Simulation summary

When a missing In atom adjacent to a N atom occupying an O lattice site (v<sub>In</sub>–N<sub>O</sub>) in ZnGaInO<sub>4</sub> (P2/m, monoclinic) (Ga and Zn ordered in rows, charge 0, spin 1, on the In site with 6 O at a mean 2.19 Å and the O site with 1 Ga and 3 In at a mean 2.15 Å, about C1 symmetry, nucleus: Ga with 5 O at 1.86 to 2.09 Å, 4.49 Å from the atom with the most spin) is calculated with HSE, the ⁶⁹Ga quadrupole coupling constant is -17.4 MHz, the quadrupolar asymmetry parameter η<sub>Q</sub> is 0.22 and the net unpaired spin inside the atomic Voronoi polyhedron is 0.000 electrons. When a Fe interstitial defect (Fe<sub>i</sub>) in wurtzite GaN (P6<sub>3</sub>mc, hexagonal) (charge +2, spin 2, about Cs symmetry, nucleus: Ga with 4 N at 1.85 to 2.07 Å and 1 Fe at 2.40 Å, 2.4 Å from the atom with the most spin, mean of 2 alike) is calculated with DD-PBE0 on HSE06 geometries, the ⁶⁹Ga quadrupole coupling constant is -46.3 MHz and the net unpaired spin inside the atomic Voronoi polyhedron is -0.001 electrons. When Cr on Ga's site in β-Ga2O3 (C2/m) (charge +2, spin 1/2, on the Ga site with 4 O at a mean 1.84 Å, about Cs symmetry, nucleus: Ga with 4 O at 1.82 to 1.92 Å, 3.06 Å from the atom with the most spin, mean of 2 alike) is calculated with HSE, the ⁶⁹Ga quadrupole coupling constant is 36.4 MHz, the quadrupolar asymmetry parameter η<sub>Q</sub> is 0.61, the net unpaired spin inside the atomic Voronoi polyhedron is 0.005 electrons, the l = 0 projected spin population in the atom's PAW sphere is 0.002 electrons, the p-projected spin magnetization within the atom's PAW sphere is 0.004 electrons and the d contribution to the site's PAW-sphere spin magnetisation is 0.001 electrons.